Computed values

Within HSE06 on r2SCAN geometries, an O atom (bonded to 1 In, 1 Ga and 1 Zn at 1.80 to 2.10 Å) in non-crystalline InGaZnO<sub>4</sub> (defect-free quenched configuration #8) (remark: such values missed their lab check; a learned potential made the glass) is found to have an electric quadrupole coupling constant C_Q of the O-17 nucleus of 5.70 MHz.